First-principles data

BaSr2Sc2O6 [I4/mmm], (101) surface, 8.0 Å film by r²SCAN+D3(BJ)-ATM => E_vac − E_VBM 4.62 eV
tetragonal Ti3MoNi2 [P4/mmm, #123], (110) surface plane, 8.7 Å film by HSE06 (remark: doubtful: it includes the strain energy of another functional's geometry) => surface formation energy 2.11 J m-2
HgZn2S3, (11-20) film, about 8 Å thick (on the ordered crystal's own axes), with Te for the outermost S by PBEsol => E_vac − E_VBM 5.57 eV
tetragonal CsAgCdTe2 [I-4m2, #119], Zn-on-Cd substitution, 1 in 5 by LDA (remark: doubtful: it includes the strain energy of another functional's geometry) => energy of substitution 0.16 eV
trigonal KBiS2 [P-3m1, #164], (11-20) surface plane, 8.1 Å film by HLE17 => E_vac − E_VBM 5.72 eV
rhombohedral ordered CdS0.75Te0.25 [R3m, #160], As-on-S substitution (site 2 of 3), 1 in 12 by SOGGA11 (remark: doubtful: the moment doesn't fit the electron count, so bands are partly filled on this k-mesh) => net spin magnetisation per cell 0.528 Bohr magnetons, max. atomic spin moment ms 0.060 Bohr magnetons
NbMo3S6Se2 [Pm], As substituting for Se (next to 1 Mo and 2 Nb), 1 in 4 by GFN1-xTB (tight binding) => near-Fermi-level density of states (DOS, window half-width ≈ 0.4 eV) 0.457 states/eV per atom
tetragonal NaAlPo2 [I4/mcm, #140] by PET-MAD-S 1.6+D3(BJ) (machine-learned potential) (remark: without LO-TO splitting) => highest-frequency Γ mode without LO–TO splitting 327 1/cm